DFT results

With HSE06-D3(BJ) on r2SCAN+rVV10 geometries, we obtain for one CH4 molecule on free-standing monolayer 1H-MoS2 with a hole of one ring (three Mo and three S columns) (remark: r2SCAN+rVV10 missed its lab check on the few such cases measured; the empty sheet may be in a higher spin state; the well may be in a higher spin state; the molecule can also react with the sheet) an adsorption energy (in its physisorption well, negative if bound) of -0.500 eV.

With HSE06 on r2SCAN geometries, we obtain for a Ga atom (bonded to 4 O; 3.73 Å from the defect) at an O vacancy with one H 4.1 Å away (charge +1; as H on metal; the missing O was bonded to 3 Ga; the metals nearest to the vacant site are Ga at 2.2 Å, Ga at 2.6 Å, Ga at 2.9 Å, Ga at 3.1 Å and Ga at 3.1 Å) in amorphous In-Ga oxide (In:Ga = 1:5) (remark: such values missed their lab check; a learned potential made the glass) a quadrupole coupling C_Q of ⁷¹Ga of -18.9 MHz.

Calculations on a C atom (in C5H5O3Ru; bonded to H, O and 2 C; one of 2 alike) of the adsorbed product of the step O-Ru(C5H5)* + O3 → O-Ru(C5H5O3)* (earlier: RuCp2 binds at O-H and loses Cp as CpH) on SiO$_2$(101) (α-cristobalite, single SiOH: 4.9 nm⁻²) (coverage 0.61 × 10¹⁴ cm⁻²) with r2SCAN+rVV10 (remark: the product may have lower forms) yield a bond length C-H of 1.09 Å, a bond length C-O of 1.44 Å, a shortest bond length C-C of 1.51 Å, a longest bond length C-C of 1.56 Å and a height above the adsorbate-free surface's top heavy atom of 1.5 Å.

With r2SCAN molecular dynamics, we obtain for the recoil ejection of F from the surface of initially bare α-Al2O3(0001), then modified (added HF: 0.7 per nm²) (one trajectory with 8.389 eV imparted along the outward normal to the topmost atom, F, held to the surface by 1 F-Al bond, 1.37 nm² surface cell at 0 K) (remark: the fragment may still share charge with the slab where its flight was stopped) a kinetic energy of the F along the normal (at 6.05 fs) of 6.76 eV, a kinetic energy of the F along the normal (at 13.03 fs) of 4.87 eV, a kinetic energy of the F along the normal (at 19.8 fs) of 3.69 eV, a kinetic energy of the F along the normal (at 28.77 fs) of 2.73 eV and a kinetic energy of the F along the normal (at 39.27 fs) of 2.21 eV.

With DD-RSH-CAM, we obtain for Nb on La's site in rhombohedral LaAlO3 (R-3c) a distance from the Nb atom to its nearest neighbour, O (charge -1) of 2.13 Å and a displacement of the Nb atom from the lattice site (charge -1) of 0.86 Å.

With harmonic transition-state theory on optB88-vdW//rev-vdW-DF2, we obtain for BH$_3$(ads) → BH$_2$(ads) + H(ads) on Mo(110) at an I precoverage of 6.2 nm⁻² (lateral cell area: 1.12 nm²) (remark: the same calculation in rev-vdW-DF2 missed its lab check on clean surfaces' barriers; any barrier to entering the layer is left out) a log10 of the reaction probability per collision from the gas (300 °C, if the layer doesn't block it) of 0.0.

Calculations on the breaking of the Si-N bond by OH⁻(aq) in SiN_x modeled as the cluster Si(NH$_2$)$_2$(OH)-NHSiH$_3$ (4 added explicit waters, c(etchant) = 1 mol/L, along the associative path) with ωB97M-V/SMD//B3LYP-D4 (remark: this method missed its lab check; the change with temperature is unreliable; ωB97M-V's Si-N barriers are far below those from measured etch rates) yield a Gibbs energy barrier at 80 °C (largest rise from the reactants or any minimum reached first) of 61.7 kJ/mol and a log10 of the Eyring rate per bond in s⁻¹ (80 °C, 1 mol/L of etchant) of 3.7.

Calculations on ClF$_3$ on bare La$_2$O$_3$(0001) in its hexagonal polymorph (coverage 0.83 per nm², reacted: split into FCl (on La) and 2 × F (on La), 2 Cl-F bonds opened) with ωB97M-V//r2SCAN+rVV10 (remark: not checked against measurements; other products may be lower) yield a reactive adsorption energy from the gas (negative if exothermic) of -4.67 eV.

With HSE06, we obtain for N on O's site next to N on O's site in rutile SnO2 (P42/mnm) (charge +1, spin 1/2, about C1 symmetry) (remark: this charge is never the stable one) a net spin on all the N atoms of 0.85 electrons, a net spin on all the O atoms of 0.11 electrons and a net spin on all the Sn atoms of 0.04 electrons.

Calculations on an O atom (bonded to 4 Zn; 3.40 Å from the defect) at an O vacancy holding one H (charge +1; as H on metal; the missing O was bonded to 2 In and 2 Zn; nearest metals Zn at 1.9 Å, In at 2.1 Å, In at 2.2 Å, Zn at 2.7 Å and Zn at 3.4 Å) in amorphous In-Zn-O with In:Zn = 1:2 with HSE06 on r2SCAN geometries (remark: such values missed their lab check; a learned potential made the glass; includes a lasting rearrangement of the glass) yield a quadrupole coupling C_Q of ¹⁷O of -3.45 MHz.

With DD-PBE0 on HSE06 geometries, we obtain for substitutional sulfur next to substitutional selenium in diamond cubic silicon (charge +1, spin 1/2, about C3v symmetry, nucleus: Si with 4 Si at 2.35 to 2.37 Å, 3.79 Å from the atom with the most spin, mean of 6 alike) (remark: probably depends on the cell's size; sensitive to the k-mesh; the isotropic part lacks core polarization) an isotropic ²⁹Si hyperfine coupling a of -12.9 MHz and an axial ²⁹Si hyperfine coupling b (A∥ = a + 2b) of -0.55 MHz.

Calculations on an O atom (bonded to 2 In and 1 Ga; 2.91 Å from the defect) at an O vacancy holding one H (charge +1; as H on metal; the missing O was bonded to 2 In and 1 Ga; nearest metals Ga at 1.8 Å, In at 2.2 Å, In at 2.3 Å, In at 3.6 Å and Ga at 3.7 Å) in amorphous phase of In-Ga-Zn-O with 3:2:1 cation stoichiometry with HSE06 on r2SCAN geometries (remark: such values missed their lab check; a learned potential made the glass) yield a quadrupole coupling C_Q of ¹⁷O of 4.68 MHz.

Calculations on an antimony-on-hafnium substitution in HZO (Pc) (spin-polarized, total moment 0 μB at charge state -3 and 1 μB at charge state -4, not the lowest-energy structure but a metastable one at charge state -4) with DD-r2SCAN (remark: one charge is never the lowest (negative U); the same atoms are lower as another defect) yield a mass-weighted displacement ΔQ between the charge states (-3/-4) of 4.23 amu^½ Å and a largest displacement of an atom between the charge states (-3/-4) of 0.27 Å.

Calculations on SiH$_3$Cl* → SiH$_2$Cl* + H* on the Si-terminated TaSi$_2$(10$\bar{1}$2) surface with 7.9 CH$_3$O/nm² preadsorbed (lateral cell area: 1.53 nm²) with rev-vdW-DF2 (remark: this method missed its lab check on clean surfaces' barriers; the layer has a lower arrangement that the search missed; the saddle has no imaginary mode on a rigid slab; the surface itself rearranges; the search may have missed a lower arrangement of the layer; may include a further rebuilding of the surface; any barrier to entering the layer is left out; the saddle is mainly another motion than the bond's breaking) yield an energy of the transition state relative to the gas-phase reactant of -0.07 eV.

With r2SCAN, we obtain for ZnTe (F-43m) with Sb on 3.12% of the Te sites (5.6×10²⁰ cm⁻³) (periodic array of neutral dopants, at the undoped r2SCAN+rVV10 lattice, no spin-orbit coupling) (remark: not checked against measurements) a shift of the valence band edge on doping (aligned at the host's cores) of 0.148 eV, a spectral weight kept by the valence band edge of 88 %, a share of the valence band edge on Sb of 11 %, a shift of the conduction band edge on doping (aligned at the host's cores) of 0.060 eV, a spectral weight kept by the conduction band edge of 97 % and a share of the conduction band edge on Sb of 1.0 %.

Calculations on t-ZrO$_2$ (space group P42/nmc) with 3.12% of the anion sites occupied by S (Zr$_{32}$O$_{62}$S$_2$ supercell, cell shape and volume relaxed to zero stress) with HSE06 on r2SCAN+rVV10 geometries (remark: not checked against measurements; the tetragonal cell is distorted, and is tetragonal only on average) yield a computed band gap (counting any defect levels) of 4.04 eV.

With r2SCAN molecular dynamics, we obtain for the recoil ejection of ZrBr2 from the surface of initially bare monoclinic ZrO2(-111), then modified (O replaced by 2 Br: 5.3 per nm²) (kick along the outward normal to the group ZrBr2 as a whole, which has 2 Zr-O and 2 Zr-Br bonds to the surface and whose Zr lies 1.93 Å below the highest atom, 1.33 nm² cell at 0 K, one trajectory after a recoil of 12.04 eV) (remark: may be off, as the trajectory didn't conserve energy well) a gain in potential energy (at 167.42 fs) of 6.22 eV, a gain in potential energy (at 202.58 fs) of 5.74 eV, a gain in potential energy (at 245.78 fs) of 6.29 eV and a gain in potential energy (at 292.1 fs) of 5.99 eV.

With r2SCAN+rVV10, we obtain for a surface Zn atom (bonded to 4 O, and to O of the adsorbate; 1.3 Å below the adsorbate-free surface's top heavy atom) beside reacted hexafluoroacetylacetone (enol) (split into C5HF6O2 (on Zn) and H (on O)) on hydroxylated hexagonal (wurtzite) ZnO(10$\bar{1}$0) with terminal OH at 3.0, bridging OH at 3.0 and H$_2$O at 3.0 per nm² (coverage 0.75 × 10¹⁴ cm⁻²) (remark: other products may be lower) a shortest bond length Zn-O of 2.04 Å, a longest bond length Zn-O of 2.12 Å and a bond length Zn-O (to the adsorbate) of 2.19 Å.

With r2SCAN+rVV10, we obtain for interstitial N in stibnite Sb2S3 (Pnma) a Bader charge of the N atom (defect charge +5) of -1.40 e, a Bader charge of the N atom (defect charge +4) of -1.34 e, a Bader charge of the N atom (defect charge +3) of -1.23 e, a Bader charge of the N atom (defect charge 0) of -1.38 e, a Bader charge of the N atom (defect charge -1) of -1.41 e and a Bader charge of the N atom (defect charge -3) of -1.57 e.

With ωB97M-V/SMD//B3LYP-D4, we obtain for the reaction H$_2$O + ZrF$_3$(NH$_2$) → NH$_3$ + ZrF$_3$(OH) in aqueous solution (1 mol dm⁻³ in pure water, undissociated forms, no explicit solvent) (remark: checked against only a few measurements) a Gibbs energy of reaction at 25 °C of -72.9 kJ/mol and an electronic energy of reaction of -61.7 kJ/mol.

Calculations on the reaction GaCl3(g) + NH2* → NH(GaCl2)* + HCl(g) (exchange with a surface group; the two bonds swap partners) at a surface Ga atom on otherwise bare GaN(10$\bar{1}$0) (neighbouring N site occupied by H, cell area 1.32 nm²) with ωB97M-V//r2SCAN+rVV10 (remark: not checked against measurements; other bonds change too) yield a reaction energy (from the separated reactants to the separated products) of -1.05 eV.

With harmonic transition-state theory on r2SCAN+rVV10//rev-vdW-DF2, we obtain for the reaction Sc(Me-amd)Cp2* → ScCp2* + Me-amd* on Al/Sc-terminated Al3Sc(111) precovered with 2.5 CH3CH(CH2)CH3 per nm² (2.03 nm² cell, Me-amd: N,N'-dimethylacetamidinate) (remark: the same calculation in rev-vdW-DF2 missed its lab check on clean surfaces' barriers; the barrier may be far too high, as the path may not begin at the reactant's lowest pose; may be too fast, as any rise to the separated fragments isn't counted) a log10 of the forward rate constant in s⁻¹ (200 °C) of -14.9, a log10 of the forward rate constant in s⁻¹ (300 °C) of -10.5, a log10 of the forward rate constant in s⁻¹ (400 °C) of -7.4 and a log10 of the reaction probability per collision from the gas (300 °C, if the layer doesn't block it) of -18.4.

With HSE06, we obtain for a ruthenium-on-bismuth substitution in BiSbTe$_3$ (P2/m) (alloy with ordered site occupancies) a distance from the Ru atom to its nearest neighbour, Te (charge 0) of 2.67 Å, a displacement of the Ru atom from the lattice site (charge 0) of 0.28 Å, a distance from the Ru atom to its nearest neighbour, Te (charge -1) of 2.66 Å and a displacement of the Ru atom from the lattice site (charge -1) of 0.31 Å.

Calculations on an O atom (bonded to 3 In and 1 Zn; 2.69 Å from the defect) at an O vacancy holding two H (charge 0; as two H on metals; the missing O was bonded to 3 In and 1 Ga; nearest metals Ga at 1.9 Å, In at 2.3 Å, In at 2.4 Å, In at 2.8 Å and Zn at 3.3 Å) in low-density amorphous InGaZnO$_4$ (5.53 g/cm³) with LAK on r2SCAN geometries (remark: such values missed their lab check; a learned potential made the glass; includes a lasting rearrangement of the glass) yield a quadrupole coupling C_Q of ¹⁷O of 2.91 MHz.

With HSE06 (relaxed in HSE06) + transition-state theory with r2SCAN prefactors, we obtain for interstitial H in amorphous In-Sb oxide (In:Sb = 5:1) (mean over sites) (remark: a learned potential made the glass; not checked against measurements) a log10 of the lowest-barrier hop's rate per second (charge +1, the proton moves to another O, at 100 °C) of 4.7, a log10 of the lowest-barrier hop's rate per second (charge +1, the proton moves to another O, at 250 °C) of 7.1 and a log10 of the lowest-barrier hop's rate per second (charge +1, the proton moves to another O, at 400 °C) of 8.4.

Calculations on substitutional antimony next to a lattice vacancy in diamond-cubic germanium (Fd$\bar{3}$m) (at the measured lattice, charge -1, spin 1, about C3v symmetry, nucleus: Ge with 4 Ge at 2.45 to 2.46 Å, 4.24 Å from the atom with the most spin, mean of 3 alike) with PBEsol on HSE06 geometries (remark: the ground state is unsure; probably depends on the cell's size) yield a net spin on the atom (in its Voronoi cell) of 0.021 electrons.

Calculations on Ag on Si's site in β-Si3N4 (P63/m) (charge +1, spin 2, about Cs symmetry, nucleus: Si with 4 N at 1.69 to 1.74 Å, 3.6 Å from the atom with the most spin, mean of 2 alike) with PBEsol on HSE06 geometries (remark: the ground state is unsure) yield a net spin on the atom (in its Voronoi cell) of 0.012 electrons.

With optB86b-vdW on r2SCAN geometries, we obtain for iron in an interstitial position in dinickel silicide (Pnma) (remark: not checked against measurements; it pushes an atom of Ni off its site) a solution energy (against bulk Fe) of 3.20 eV.

With PBEsol with a finer k-mesh on r2SCAN+rVV10 geometries, we obtain for a ferroelectric o-phase (Pca21) ZrO$_2$ (001) layer between two grounded Ti-terminated TiN (111) contacts (8 cation planes thick, rock-salt TiN strained to fit the film, abrupt single-domain model, polarization counted from cubic fluorite, with 1/2 O removed for each outermost cation at its top interface, at the top electrode) (remark: the same calculation in r2SCAN+rVV10 missed its lab check; a band edge is near the Fermi level in r2SCAN+rVV10, so carriers may spill into the film; electrons in the film probably pin an interface's barrier; includes any change in the interface's bonding) a change in the electron barrier on polarization switching (pointing away from the electrode minus toward it) of 0.46 eV.

With r2SCAN, we obtain for B on Si's site next to a vacancy of O in Si2N2O (Cmc21) (in its lowest form at each charge) (remark: not checked against measurements) a relaxation volume (charge +1, Fermi level at the valence band top) of -3.8 Å³, a relaxation volume (charge +1, Fermi level at the conduction band bottom) of 6.8 Å³, a slope of the formation energy with tensile biaxial strain in the (001) plane (charge +1, Fermi level at the valence band top) of 27 meV/% and a slope of the formation energy with tensile strain under uniaxial stress along [100] (charge +1, Fermi level at the valence band top) of 23 meV/%.

Calculations on an ordered alloy with Ti on 1 of 16 Cu sites in Cu (Fm-3m) (neutral Cu15Ti cell of symmetry Im-3m) with r2SCAN yield a mean lattice constant a (of the host's cell) of 3.608 Å.

With r2SCAN, we obtain for a Ga-site vacancy close to the Al$_2$O$_3$/In$_{0.5}$Ga$_{0.5}$As(001) interface (As-terminated substrate) (5.4 Å deep in In$_{0.5}$Ga$_{0.5}$As, measured from interface 1 (upper As-terminated (001) face of In$_{0.5}$Ga$_{0.5}$As against Al$_2$O$_3$), 4 As neighbours) (remark: one site in one model; the defect moves or rebonds away from this site; the same calculation in HSE06 missed its lab check) an effective correlation energy U (charge +2) of -0.37 eV.